Computed values

When intermetallic Rh7Au2 [P-31m] is calculated with r²SCAN, the DOS within ~0.2 eV of EF is 1.677 states/eV per atom.
We ran SCAN+rVV10 on gamma-AlTi [P4/mmm] (uniaxial strain ∥ [001]: -1%) and found that its DOS within ~0.2 eV of EF is 0.765 states/eV per atom, its average Fermi velocity is 4.148 10⁵ m/s, its strain energy per atom is 0.916 meV/atom and its σ_uniaxial (tensile > 0) is -1.771 GPa.
We ran optB86b-vdW on barium strontium gold oxide (Ba3SrAu2O) [C2/m] (uniaxial strain ∥ [010]: +1%) and found that its DOS within ~0.2 eV of EF is 0.759 states/eV per atom.
When ScNiNS [P4/mmm] is calculated with LDA, the DOS within ~0.2 eV of EF is 0.452 states/eV per atom and the average Fermi velocity is 4.939 10⁵ m/s.
We ran r²SCAN+rVV10 on LuNiC2 [P4/nmm] and found that its DOS within ~0.2 eV of EF is 0.386 states/eV per atom.
When intermetallic Ca2HfNb3Ir4 [C222] (P = 2 GPa) is calculated with GGA-PBEsol, the DOS within ~0.2 eV of EF is 0.382 states/eV per atom.
When Nb3CrC2N2 [P3m1] is calculated with r²SCAN, the DOS within ~0.2 eV of EF is 0.308 states/eV per atom.
We ran r²SCAN on titanium platinum selenide (Ti2PtSe6) [C2/m] (P = 1.5 GPa) and found that its DOS within ~0.2 eV of EF is 0.105 states/eV per atom.